Within r2SCAN+U, Cu8Mn7SnO16 [P-1] is found to have a bulk modulus K of 130 GPa. Within DFT-r2SCAN, weberite-type La3TaO7 is found to have a bulk modulus K of 131 GPa. Within DFT-r2SCAN, CuMg7(O2)8 [P-1] is found to have a bulk modulus K of 144 GPa. Ba3AlO5 [Pnma] was studied in DFT-r2SCAN, where its bulk modulus K equals 77 GPa.